We ran r2SCAN with hybrid band edges on amorphous Ga0.9B0.1O1.5 on GaN (remark: a learned potential made the glass) and found that its valence band offset (barrier for holes) is 1.433 eV. When 4H-SiC covered by Mg0.6B0.4O1.2 is calculated with r2SCAN with hybrid band edges (remark: a learned potential made the glass), the valence band offset (barrier for holes) is 3.028 eV. We ran r2SCAN+rVV10 with HSE06 band edges on the hexagonal Ti5Si3(10-10)/sillenite Bi12GeO20(110) interface (remark: this method failed a lab check: a barrier's change between two metals on one substrate) and found that its Schottky barrier to the valence band is 2.18 eV. We ran r2SCAN with HSE06 band edges on a crystalline Rh3Al gate electrode on ZrO2 (remark: a learned potential made the glass; doubtful) and found that its Schottky barrier to the valence band is 3.371 eV. When the CsCl-type SmRh(110)/sillenite Bi12GeO20(110) interface is calculated with r2SCAN+rVV10 with HSE06 band edges (remark: this method failed a lab check: a barrier's change between two metals on one substrate; 4f levels left out), the Schottky barrier to the valence band is 2.30 eV. When a crystalline NiRh gate electrode on Al2O3 is calculated with r2SCAN with HSE06 band edges (remark: a learned potential made the glass; doubtful), the Schottky barrier to the valence band is 3.177 eV. When monolayer PbI2 on Mg(0001) is calculated with r2SCAN+rVV10 with HSE06 band edges (remark: this method failed a lab check: a barrier's change between two contacts, against spectra), the Schottky barrier to the valence band is 2.864 eV. When Ru3W on amorphous SiO2 is calculated with r2SCAN with HSE06 band edges (remark: a learned potential made the glass; doubtful), the Schottky barrier to the valence band is 5.017 eV. When the hexagonal AlB2(0001)/orthorhombic PbCl2(001) interface is calculated with r2SCAN+rVV10 with HSE06 band edges (remark: this method failed a lab check: a barrier's change between two metals on one substrate), the Schottky barrier to the valence band is 1.39 eV. We ran r2SCAN+rVV10 with HSE06 band edges on the cubic Sr3SnO(111)/trigonal BiPO4(0001) interface (remark: this method failed a lab check: a barrier's change between two metals on one substrate) and found that its Schottky barrier to the valence band is 3.56 eV. When a CuZr gate electrode on SiO2 is calculated with r2SCAN with HSE06 band edges (remark: a learned potential made the glass; doubtful), the Schottky barrier to the valence band is 5.463 eV. When a crystalline MgTa gate electrode on HfSiO4, with 2 interfacial O atoms per nm² is calculated with r2SCAN with HSE06 band edges (remark: a learned potential made the glass; doubtful), the Schottky barrier to the valence band is 4.96 eV. When a TaZr gate electrode on SiO2 is calculated with r2SCAN with HSE06 band edges (remark: a learned potential made the glass; doubtful), the Schottky barrier to the valence band is 5.571 eV. We ran r2SCAN with HSE06 band edges on a largely disordered TiTl gate electrode on Al2O3, with 4.5 interfacial O atoms per nm² (remark: a learned potential made the glass; doubtful) and found that its Schottky barrier to the valence band is 4.286 eV. We ran r2SCAN with hybrid band edges on GaN covered by Al0.7Hf0.3ON0.43 (remark: a learned potential made the glass) and found that its valence band offset (barrier for holes) is 0.337 eV. When 4H-SiC covered by Sr0.7Dy0.3O1.15 is calculated with r2SCAN with hybrid band edges (remark: a learned potential made the glass; 4f levels left out), the valence band offset (barrier for holes) is 1.929 eV. When Re on amorphous HfO2 is calculated with r2SCAN with HSE06 band edges (remark: a learned potential made the glass; doubtful), the Schottky barrier to the valence band is 3.716 eV. We ran r2SCAN with hybrid band edges on 4H-SiC covered by Ca0.6Si0.4O1.2N0.13 (remark: a learned potential made the glass) and found that its valence band offset (barrier for holes) is 2.398 eV. We ran r2SCAN with HSE06 band edges on BaCa on amorphous SiO2 (remark: a learned potential made the glass; doubtful) and found that its Schottky barrier to the valence band is 6.402 eV. When 4H-SiC covered by Ti0.8Be0.2O1.8 is calculated with r2SCAN with hybrid band edges (remark: a learned potential made the glass), the valence band offset (barrier for holes) is 1.98 eV. When a largely disordered HfNi gate electrode on HfO2 is calculated with r2SCAN with HSE06 band edges (remark: a learned potential made the glass; doubtful), the Schottky barrier to the valence band is 4.331 eV. When GaN covered by BTmO3 is calculated with r2SCAN with hybrid band edges (remark: a learned potential made the glass; 4f levels left out), the valence band offset (barrier for holes) is 1.196 eV. When a crystalline Mo3HfC4 gate electrode on ZrO2, with 7 interfacial O atoms per nm² is calculated with r2SCAN with HSE06 band edges (remark: a learned potential made the glass; doubtful), the Schottky barrier to the valence band is 3.738 eV. We ran r2SCAN+rVV10 with HSE06 band edges on Pnnm CuSe2(010) on C2/m BiS2(110) (remark: this method failed a lab check: a barrier's change between two metals on one substrate) and found that its Schottky barrier to the valence band is 0.42 eV. When a crystalline Al3Re gate electrode on HfO2 is calculated with r2SCAN with HSE06 band edges (remark: a learned potential made the glass; doubtful), the Schottky barrier to the valence band is 4.312 eV. When Cmcm Pd3S(001) on Fd-3m Bi2Sn2O7(110) is calculated with r2SCAN+rVV10 with HSE06 band edges (remark: this method failed a lab check: a barrier's change between two metals on one substrate), the Schottky barrier to the valence band is 2.47 eV. We ran r2SCAN with HSE06 band edges on a crystalline HfC gate electrode on HfO2, with 7 interfacial O atoms per nm² (remark: a learned potential made the glass; doubtful) and found that its Schottky barrier to the valence band is 4.279 eV. When a largely disordered Al3Ir gate electrode on HfO2, with 7 interfacial O atoms per nm² is calculated with r2SCAN with HSE06 band edges (remark: a learned potential made the glass; doubtful), the Schottky barrier to the valence band is 4.385 eV. When a crystalline Zr3Tc gate electrode on Al2O3 is calculated with r2SCAN with HSE06 band edges (remark: a learned potential made the glass; doubtful), the Schottky barrier to the valence band is 4.685 eV. When a crystalline Rh3Mo gate electrode on Al2O3 is calculated with r2SCAN with HSE06 band edges (remark: a learned potential made the glass; doubtful), the Schottky barrier to the valence band is 3.635 eV. When the cubic PdCu3(100)/tetragonal BiOF(001) interface is calculated with r2SCAN+rVV10 with HSE06 band edges (remark: this method failed a lab check: a barrier's change between two metals on one substrate), the Schottky barrier to the valence band is 3.22 eV. When a crystalline TiC gate electrode on Al2O3, with 4.5 interfacial O atoms per nm² is calculated with r2SCAN with HSE06 band edges (remark: a learned potential made the glass; doubtful), the Schottky barrier to the valence band is 4.674 eV.